r2SCAN predicts that the (01-12) face of Ti<sub>5</sub>TaOs<sub>4</sub> [R-3m] has a surface energy per unit area of 2.82 J/m².
diffusion Monte Carlo on cohesion (with LDA's fixed nodes, against r2SCAN) gives CaAl2Si2-type BaMg<sub>2</sub>As<sub>2</sub> [P-3m1] a DMC correction to the cohesive energy of -0.14 eV atom⁻¹.
r2SCAN predicts that the (105) face of Li<sub>2</sub>Sr<sub>3</sub>Sc<sub>2</sub>O<sub>5</sub>S<sub>2</sub> [I4/mmm] has a surface energy per unit area of 0.88 J/m².
r2SCAN predicts that CeFeCo [Imma] has a crystal density of 8.85 g/cc, an E<sub>hull</sub> (compound itself excluded from the hull) of 127 meV atom⁻¹, an E<sub>coh</sub> of 4.48 eV atom⁻¹ and a DOS at E<sub>F</sub> of 1.03 per eV per atom.